{"compound": "CCPS", "space_group": "C2", "method": "r2SCAN+rVV10", "formation energy per atom [eV per atom]": -0.5}